ZnIn₂ZrN₄ (I4̄, No. 82) by r2SCAN+D3(BJ) -> low-frequency dielectric constant 12.2
La₅YAu₄Li₂ (I4mm, No. 107) by MACE-MPA-0 (machine-learned potential) -> C44 14.06 GPa, Poisson's ratio (Voigt–Reuss–Hill average) 0.341, longitudinal sound velocity v_l (polycrystalline) 2.788 km/s, transverse elastic wave velocity in the polycrystal 1.370 km/s, θ_D^el 152.5 K
In2Al2N3As (Pm), -1% biaxial strain in the (001) plane by r²SCAN -> V/N 15.1 A^3/atom
AlGeTe₃ (P3̄1m, No. 162) by DFT-LDA -> reciprocal of the direction-averaged inverse hole effective mass 0.274 mₑ
Mg₃Y₂Zr (P4/mmm, No. 123) by HISS+SOC -> calculated VBM–CBM gap 0.00 eV
Ni₆SiSb (P4/mmm, No. 123) by optB86b-vdW -> calculated VBM–CBM gap 0.00 eV
MgCdHg₂Se₄ (I4̄2m, No. 121) by DFT-LDA -> calculated VBM–CBM gap 0.24 eV
LaTi₂Zn (P4mm, No. 99) by rev-vdW-DF2 -> near-Fermi-level density of states (DOS, window half-width ≈ 0.2 eV) 1.134 states/eV per atom, mean carrier speed at the Fermi energy 2.931 10⁵ m/s
V₂GeC (P6₃/mmc, No. 194) by HSE -> softest optical mode frequency at q = 0 (negative if unstable) 129.4 cm^-1
Cs₃RbBr₄ (Cmmm, No. 65) by GGA-PBEsol -> θ_D^el 118.0 K
ScPdAuZn (F4̄3m, No. 216) by GGA-PBEsol (remark: without LO-TO splitting) -> top zone-centre optical mode 230 cm^-1
Cu₂SiS₃ (Imm2, No. 44) by r²SCAN -> average electron effective mass 0.40 mₑ
MgRh₅ (P6̄2m, No. 189), +2% equibiaxial strain in (0001) by HSE -> near-Fermi-level density of states (DOS, window half-width ≈ 0.2 eV) 0.627 states/eV per atom, energy difference ΔE with respect to the unstrained lattice 13.90 meV atom⁻¹, average in-plane normal stress (+ tensile, − compressive) 7.747 GPa
Ta5Pd (Cmmm) by HSE -> softest optical mode frequency at q = 0 (negative if unstable) 91.74 cm^-1
Ta₂WCN₂ (Pm, No. 6) by r²SCAN -> ΔE_f -0.77 eV/atom
CaLa₂Cu (R3̄m, No. 166) by HSE -> ΔE_f 0.07 eV/atom
MgGaAlSe₂Te₂ (C2, No. 5) by LMBJ -> average electron effective mass 0.38 mₑ
LaRu₂B₂ (I4/mmm, No. 139) by HSE -> ΔE_f -0.61 eV/atom
TaVCu6Zn4 (I4/mmm), +3.6% shear strain between [110] and [001] by GGA-PBEsol -> softest optical mode frequency at q = 0 (negative if unstable) 82.68 cm^-1
SrIn₂P₂ (R3̄m, No. 166) by PET-OMAD-S (machine-learned potential) -> incompressibility 54 GPa
CdCu₆In (P6̄m2, No. 187) by r2SCAN-L (remark: doubtful) -> near-Fermi-level density of states (DOS, window half-width ≈ 0.2 eV) 0.333 states/eV per atom
CrNb₂CN₂ (Immm, No. 71), +3% equibiaxial strain in (010) by LDA (VWN) -> near-Fermi-level density of states (DOS, window half-width ≈ 0.4 eV) 0.518 states/eV per atom, largest local magnetic moment (spin contribution) 2.114 μB
Mg₃Sb₂O₈ (R3̄m, No. 166) by r2SCAN+D3(BJ) -> V/N 11.8 A^3/atom
ZrNiCu₄ (F4̄3m, No. 216) by r²SCAN -> electrical resistivity at 300 K 25.0 μΩ·cm